DFT results

When rhombohedral SnIn3O6 (R-3) is calculated with r²SCAN, the number of electrons in occupied 5p states per Sn atom is 0.9, the occupied Sn 5p band centre relative to EF is -7.41 eV, the number of electrons in occupied 2p states per O atom is 4.9 and the occupied O 2p band centre relative to EF is -6.20 eV.
We ran r²SCAN on rhombohedral MnZn4Se5 (R3m) and found that its number of electrons in occupied 3d states per Zn atom is 10, its Zn 3d-band center vs. VBM (occupied states) is -6.47 eV, its number of electrons in occupied 3d states per Mn atom is 5.3, its Mn 3d-band center vs. VBM (occupied states) is -2.46 eV, its number of electrons in occupied 4p states per Se atom is 5.2 and its Se 4p-band center vs. VBM (occupied states) is -2.54 eV.
When MnRh2Ga3 (P4/mmm) is calculated with r²SCAN, the number of electrons in occupied 4p states per Ga atom is 2.2 and the occupied Ga 4p band centre relative to EF is -4.43 eV.
When NdP5 (P21/m) is calculated with r²SCAN, the number of electrons in occupied 5d states per Nd atom is 1.9, the Nd 5d-band center vs. VBM (occupied states) is -2.89 eV, the number of electrons in occupied 3p states per P atom is 3.5 and the P 3p-band center vs. VBM (occupied states) is -3.90 eV.
When La4In5Ge2 (P2/m) is calculated with r²SCAN, the number of electrons in occupied 5p states per In atom is 2.0, the occupied In 5p band centre relative to EF is -2.00 eV, the number of electrons in occupied 4s states per Ge atom is 1.3, the occupied Ge 4s band centre relative to EF is -8.61 eV, the number of electrons in occupied 4p states per Ge atom is 2.8 and the occupied Ge 4p band centre relative to EF is -2.64 eV.
When monoclinic La4Sb2N2Se (C2/m) is calculated with r²SCAN+rVV10, the number of electrons in occupied 5p states per Sb atom is 3.6, the occupied Sb 5p band centre relative to EF is -2.22 eV, the number of electrons in occupied 2p states per N atom is 3.8, the occupied N 2p band centre relative to EF is -2.46 eV, the number of electrons in occupied 4p states per Se atom is 4.6 and the occupied Se 4p band centre relative to EF is -3.66 eV.
When triclinic C18H46Cl2N2O2Si2 (P-1) is calculated with r²SCAN+rVV10, the number of electrons in occupied 2p states per N atom is 3.6, the N 2p-band center vs. VBM (occupied states) is -7.08 eV, the number of electrons in occupied 1s states per H atom is 0.7, the H 1s-band center vs. VBM (occupied states) is -4.98 eV, the number of electrons in occupied 3p states per Si atom is 1.5 and the Si 3p-band center vs. VBM (occupied states) is -3.48 eV.
We ran r²SCAN on tetragonal Cu3RuCa2Ge4 (P-4m2) and found that its number of electrons in occupied 4p states per Ge atom is 3.3 and its occupied Ge 4p band centre relative to EF is -3.37 eV.
When rhombohedral RbTlSe2O8 (R-3) is calculated with r²SCAN, the number of electrons in occupied 4p states per Se atom is 1.4, the Se 4p-band center vs. VBM (occupied states) is -4.94 eV, the number of electrons in occupied 2p states per O atom is 4.9 and the O 2p-band center vs. VBM (occupied states) is -1.95 eV.
When cubic AsTe (Fm-3m) is calculated with r²SCAN+rVV10, the number of electrons in occupied 5p states per Te atom is 3.9 and the occupied Te 5p band centre relative to EF is -3.74 eV.
When orthorhombic ZnSr2As2 (Cmc21) is calculated with r²SCAN+rVV10, the number of electrons in occupied 3d states per Zn atom is 10, the Zn 3d-band center vs. VBM (occupied states) is -7.10 eV, the number of electrons in occupied 4s states per As atom is 1.8, the As 4s-band center vs. VBM (occupied states) is -10.14 eV, the number of electrons in occupied 4p states per As atom is 4.8 and the As 4p-band center vs. VBM (occupied states) is -1.78 eV.
When tetragonal Au4LaGe2 (P42/mnm) is calculated with r²SCAN, the number of electrons in occupied 4s states per Ge atom is 1.5, the occupied Ge 4s band centre relative to EF is -8.85 eV, the number of electrons in occupied 4p states per Ge atom is 3.1 and the occupied Ge 4p band centre relative to EF is -3.46 eV.
When tetragonal PtPdCa4 (P4/mmm) is calculated with r²SCAN, the number of electrons in occupied 4d states per Pd atom is 9.7, the occupied Pd 4d band centre relative to EF is -3.00 eV, the number of electrons in occupied 5d states per Pt atom is 9.6 and the occupied Pt 5d band centre relative to EF is -3.11 eV.
We ran r²SCAN on monoclinic AuKCsF6 (Cm) and found that its number of electrons in occupied 5p states per Cs atom is 5.9, its Cs 5p-band center vs. VBM (occupied states) is -5.42 eV, its number of electrons in occupied 3p states per K atom is 6.0, its K 3p-band center vs. VBM (occupied states) is -11.52 eV, its number of electrons in occupied 5d states per Au atom is 8.3 and its Au 5d-band center vs. VBM (occupied states) is -4.83 eV.
We ran r²SCAN on hexagonal Sn3FeHf5 (P63/mcm) and found that its number of electrons in occupied 5d states per Hf atom is 3.2, its occupied Hf 5d band centre relative to EF is -1.96 eV, its number of electrons in occupied 3d states per Fe atom is 6.7, its occupied Fe 3d band centre relative to EF is -2.19 eV, its number of electrons in occupied 5s states per Sn atom is 1.3 and its occupied Sn 5s band centre relative to EF is -8.09 eV.
When monoclinic PtSbS4 (C2/m) is calculated with r²SCAN+rVV10, the number of electrons in occupied 5d states per Pt atom is 8.2, the occupied Pt 5d band centre relative to EF is -5.16 eV, the number of electrons in occupied 5s states per Sb atom is 1.7, the occupied Sb 5s band centre relative to EF is -9.85 eV, the number of electrons in occupied 5p states per Sb atom is 2.4 and the number of electrons in occupied 3p states per S atom is 4.4.